First-principles data

1. orthorhombic NaLaTi2S6 in Amm2: GGA-PBE mass density 3.402 g/cm3, mean distance to the closest neighbouring atom 2.427 Å, a 9.400 Å, unit-cell parameter b 6.715 Å, cell length c 6.959 Å, avg. NN distance at the S site (2 neighbors) 2.420 Å
2. monoclinic Al2GeSiO7 in Cm: GGA-PBEsol (remark: without LO-TO splitting) highest-frequency Γ mode without LO–TO splitting 1096 cm^-1
3. rhombohedral YLuO3 in R-3c: HSE06@PBE calculated direct gap E_g,dir 5.463 eV
4. hexagonal MoRu in P-6m2: GGA-PBEsol cell volume per atom 14.3 Å³/atom
5. hexagonal HfMoSe4 in P-6m2, at a pressure of 6 GPa: r2SCAN+rVV10 calculated band gap 0.00 eV
6. orthorhombic CoCu in Cmmm, at a pressure of 10 GPa: GGA-PBEsol net magnetic moment μ 0.81 μB per atom
7. monoclinic Mo4S2SeTe5 in Pm: HSE calculated band gap 1.00 eV
8. orthorhombic Zn3SeTe2 in Imm2: r²SCAN (remark: doubtful: it includes the strain energy of another functional's geometry) formation enthalpy -0.64 eV/atom